HSE06-D3(BJ)//r²SCAN+rVV10 run on fluorinated (-111)-oriented slab of monoclinic HfO2 with 18.3 × 10¹⁴ fluorine atoms per cm², reaction Hf* + 4 F* + 2 Hacnac(g) → Hf vacancy + HfF2(acnac)2(g) + 2 HF(g) (acnac = 4-iminopent-2-en-2-olate) at a top Hf atom (originally bonded to 6 F; already out on the surface, 6.3 Å from its lattice site), reconstructed surface, 1.31 nm² cell (remark: r2SCAN+rVV10 missed its lab check on which materials etch; the surface has many rebuilt forms, and lower ones may exist; the surface is metastable, as it has a lower form) finished: ΔE_rxn per atom removed (overall reaction) = 2.20 eV
HSE06 hybrid DFT run on hexagonal gallium nitride, nitrogen–scandium complex (N_{i}–Sc_{Ga}), charge +1, spin 1, about Cs symmetry, nucleus: N with 4 Ga at 1.90 to 1.96 Å, 2.82 Å from the atom with the most spin, mean of 2 alike finished: isotropic ¹⁴N hfcc = 3.52 MHz, nitrogen-14 anisotropic hyperfine parameter (A∥ − a)/2 = 0.88 MHz, atomic spin population (Voronoi partitioning) = 0.030 electrons, l = 0 projected spin population in the atom's PAW sphere = 0.003 electrons, l = 1 component of the spin population in the atom's PAW sphere = 0.021 electrons
DD-RSH-CAM run on Al3InAs4 [P-43m], molybdenum-for-aluminum substitution (MoAl), ordered alloy finished: shortest Mo–As separation, defect charge +1 = 2.48 Å, distance of the Mo atom from the lattice site, charge +1 = 0.01 Å, shortest Mo–As separation, defect charge 0 = 2.53 Å, distance of the Mo atom from the lattice site, charge 0 = 0.02 Å
harmonic transition-state theory on optB88-vdW//rev-vdW-DF2 run on adsorbed Al(CH3)Cl2 splitting into adsorbed AlCl2 and CH3 on θ-CuAl2(101) (Al/Cu-terminated) (remark: the same calculation in rev-vdW-DF2 missed its lab check on barriers) finished: log10 of the forward rate coefficient in s⁻¹ at 200 °C = 6.6, log10 of the forward rate coefficient in s⁻¹ at 300 °C = 7.6, log10 of the forward rate coefficient in s⁻¹ at 400 °C = 8.3, lg(k_rev/s⁻¹) at 300 °C, site-normalised, unit coverages = 9.1, log10 of the reactive uptake coefficient per gas-surface collision at T = 300 °C = 0.0
r2SCAN meta-GGA run on wurtzite CdSe, space group P6₃mc (No. 186), doped with Ga at 2.78% of the Cd sites (4.9×10^20 cm^-3), host at its undoped r2SCAN+rVV10 lattice constants, with regularly spaced neutral dopants (remark: the same calculation in HSE06 missed its lab check) finished: relative change in optical effective mass due to spin-orbit coupling for the undoped host with rigid bands at the same electron density = 0.0 %
r²SCAN+rVV10 run on (0001)-oriented β-Si3N4 with 6.0 NH2 and 6.0 NH surface species per nm², band of the Si-N stretch of NH2 bonded to Si (mixed with the motion of the slab's own bonds; rock of NH2 bonded to Si; 8 modes per cell) at the reacting site after the step N-H* + MoCl5 → N-MoCl4* + HCl, 1.5 nm² per periodic cell (remark: such values missed their lab check in r2SCAN+rVV10; other bonds also changed, which the equation doesn't show; the product may have lower forms) finished: ν̃_harm of the band's lowest-wavenumber component = 856 cm⁻¹, highest harmonic normal-mode frequency within the band = 901 cm⁻¹
LAK on r²SCAN geometries run on amorphous In-Ga-Zn oxide (In:Ga:Zn = 2:3:1), O atom (bonded to 2 In, 1 Ga and 1 Zn at 1.93 to 2.21 Å), defect-free, quenched sample 3 (remark: such values missed their lab check; a learned potential made the glass) finished: oxygen-17 quadrupolar coupling C_Q = 2.15 MHz
HSE06 hybrid DFT run on 4H-silicon carbide, sulfur–boron complex (SC–BSi), 4H polytype, charge 0, spin 1/2, on the hexagonal site of C and the hexagonal site of Si, about Cs symmetry, nucleus: Si with 4 C at 1.88 to 1.89 Å, 5.65 Å from the atom with the most spin (remark: the cell is far too small for this state; sensitive to the k-mesh) finished: atomic spin population (Voronoi partitioning) = 0.013 electrons, l = 0 projected spin population in the atom's PAW sphere = 0.003 electrons, l = 1 component of the spin population in the atom's PAW sphere = 0.002 electrons, integrated d spin density inside the atomic PAW sphere = 0.001 electrons
PBEsol on HSE06 geometries run on m-hafnium oxide, mercury-for-hafnium substitution (HgHf), charge -3, spin 1/2, about C1 symmetry, nucleus: Hf with 7 O at 2.06 to 2.21 Å, 3.89 Å from the atom with the most spin (remark: this charge is never the stable one) finished: atomic spin population (Voronoi partitioning) = 0.013 electrons
HSE06 hybrid DFT run on wurtzite AlN [P63mc], Ir on Al's site, charge 0, spin 1, about C3v symmetry, nucleus: Al with 4 N at 1.88 to 1.91 Å, 3.21 Å from the atom with the most spin, mean of 3 alike (remark: the isotropic part lacks core polarization) finished: a_iso(²⁷Al) = 5.69 MHz, b(²⁷Al) = (A∥ − A_iso)/2 = 0.57 MHz
ωB97M-V//ωB97X-D3(BJ) run on gas-phase oxidative addition of HI to Co(CH2CHCH2)(CO)2 to form CoH(CH2CHCH2)I(CO)2 finished: Eckart transmission coefficient for the highest-energy transition state at 100 °C = 1, Eckart transmission coefficient for the highest-energy transition state at 200 °C = 1, Eckart transmission coefficient for the highest-energy transition state at 300 °C = 1, Eckart transmission coefficient for the highest-energy transition state at 400 °C = 1
DD-PBE0 on HSE06 geometries run on β-Ga2O3 [C2/m], Ge on Ga's site next to Mg on Ga's site, charge +1, spin 1/2, on the Ga site with 4 O at a mean 1.84 Å and the Ga site with 6 O at a mean 2.00 Å, about C1 symmetry, nucleus: Ga with 4 O at 1.82 to 1.90 Å, 1.9 Å from the atom with the most spin, the lower in isotropic coupling's size of 2 such finished: ⁶⁹Ga quadrupole coupling constant = 31.1 MHz, atomic spin population (Voronoi partitioning) = -0.005 electrons